alpha-Ga2O3 [R-3c], Al on Ga's site; HSE06 hybrid DFT; lower end of the stable charge-state range: 0.00 e
RuAl (110) surface, bare before adsorption, with 16.0 × 10¹⁴ Br atoms/cm² adsorbed, reaction HBr(g) → Br(surface) + 1/2 H2(g), 1.00 nm^2 surface supercell; rev-vdW-DF2//r2SCAN+rVV10 (remark: r2SCAN+rVV10 missed its lab check; a rebuilt layer, which a real surface needn't reach; r2SCAN+rVV10's magnetism here may be an artefact); cumulative average reaction energy up to this coverage, starting from zero: -0.88 eV
the gas-phase reaction [BCl2(OH)]2 → 2 BCl2(OH); PBE0-D3(BJ) (remark: not checked against measurements; the dimer is a loose pair); ΔH_diss(298 K): 22.8 kJ mol⁻¹; reaction entropy ΔS_r (298 K, 1 bar): 151 J/(mol K)
gaseous SrH, name: strontium monohydride; ωB97X-D3(BJ); strontium–hydrogen distance: 2.153 Å
substitutional Al on the Zn site at the 180° domain wall lying in the (21-30) plane of wurtzite ZnO, IDB*-type boundary kinked every 2½ cells, advancing by displacement of its kinks, defect in the +1 charge state, 89 Å² of wall per defect; r2SCAN on r2SCAN+rVV10 geometries (remark: not checked against measurements; uncorrected for its images' field, which can attract the wall); trapping energy of the defect at the domain wall, positive if attractive: 0.115 eV; absolute value of the defect energy difference between the two domains: 0.001 eV
(0001) surface of cobalt carrying 4.8 Br per nm² on the terrace, etch step *CoBr + *Br → CoBr2(g) (the Co is an adatom, and takes Br from the terrace), 0.84 nm^2 surface supercell; r2SCAN+rVV10; q_TS(Br) of the reacting atom (Bader): -0.43 e
wurtzite AlN doped with 33.3% Sc on the cation sites, (0001) film, biaxial strain ε = -3%, one quasi-random cation arrangement in an Al32Sc16N48 cell; r2SCAN meta-GGA (remark: the same calculation in r2SCAN+rVV10 missed its lab check); k_t^2: 6.4 %
amorphous SiO2 with 4.1 OH per nm², reaction [C4H10O3P]* + Mo(CO)6 → [C4H10O3P]Mo(CO)5* + CO at a full inhibitor layer of butylphosphonic acid (bound by BuPO3H2 + OH* → PC4H10O3* + H2O; 3.4 per nm²), 1.45 nm² cell; optB88-vdW//r2SCAN+rVV10 (remark: not checked against measurements; one patch of a glass that a learned potential made; the separated products may be too high; the slab has a lower form); reaction energy to the fully separated products, referenced to the separated reactants: 0.33 eV
orthorhombic NiSi [Pnma], indium-on-silicon substitution (In_Si); PBEsol + defect scattering theory (remark: not checked against measurements); Tr(Δρ_0)/(3c) (c → 0): 3.28 μΩ cm per at.%
intermediate in the aqueous cleavage of the Si-O bond of Si(OSiH3)2(CH3)-OSiH3 (a cluster model of a low-k organosilicate) by water (helped by F⁻), 3 further explicit waters, etchant at 1 mol/L, associative path; at this point: adduct; ωB97M-V/SMD//B3LYP-D4; Si(central)–O(leaving) Wiberg index: 0.69; intrinsic atomic orbital (IAO) charge on the Si center: 1.77 e; IAO atomic charge on the departing O atom: -1.01 e
dissociative electron attachment to gas-phase As(NCO)3 producing As(NCO)2⁻ and NCO; B2GP-PLYP-D3(BJ)//ωB97X-D3(BJ) (remark: not checked against measurements); thermochemical threshold E_th(0 K): 1.45 eV
a-InGaZnO (In:Ga:Zn = 1:2:1), Zn atom (neighbours O at 1.84, 1.88 and 1.90 Å; nearest metal Zn at 3.02 Å; 2.11 Å from the defect) at an O vacancy (charge +2; the missing O was bonded to 2 Ga and 1 Zn; nearest metals Zn at 2.1 Å, Ga at 2.7 Å, Ga at 2.9 Å, Ga at 3.3 Å and Ga at 3.3 Å); HSE06 ΔSCF on r2SCAN geometries (remark: not checked against measurements; a learned potential made the glass; includes a lasting rearrangement of the glass; without the cell's charged background, about 0.2 eV higher per unit of positive charge); Zn 2p BE shift vs. mean Zn BE of the defect-free film: 0.47 eV
reaction N2* → 2 N* on Si-terminated hexagonal MoSi2(10-11); RPBE//rev-vdW-DF2 (remark: the surface itself rearranges; the reactant is unbound in this method, so this means little); forward activation barrier from the adsorbed reactant: 0.92 eV
NH2/NH-terminated β-Si3N4(0001) (6.0 NH2 nm⁻², 6.0 NH nm⁻²), reaction Ru(chd)(CO)3 → Ru(chd)(CO)2* + CO (neutral ligand's displacement; chd = 1,3-cyclohexadiene), periodic surface cell, 1.50 nm²; r2SCAN+rVV10; formed Ru-N bond length in the final state (FS): 2.26 Å
tetragonal PbTiO3, nitrogen-on-oxygen substitution (N_O), Wyckoff 2c, CN = 2 (Ti), d_avg = 1.97 Å; DD-RSH-CAM (remark: this method missed its lab check); highest thermodynamically stable charge state: 3 e; lower end of the stable charge-state range: -1 e
gaseous Ru(cyclo[C(CH2CH2)CHCHCHCH])(EtCp); ωB97X-D3(BJ); permanent dipole moment: 0.53 D